Simulation summary

Ta5Co in P4/mmm
functional: r2SCAN
lattice parameter a: 3.211 Å
cell parameter along the c axis: 9.716 Å
calculated density: 15.98 g/cm³
average nearest-neighbour interatomic distance: 2.768 Å
average distance from Co to its 8 nearest neighbors: 2.705 Å

Pt3Al in Fm-3m
functional: HSE06
computed band gap: 0.00 eV

Y2RhCdAl4 in Amm2
functional: MS2
density of states N(E) averaged over approximately E_F ± 0.2 eV: 0.343 states/eV per atom

CaTl2Br4 in C2/m
functional: PBEsol
mean atomic volume: 33.2 Å3/atom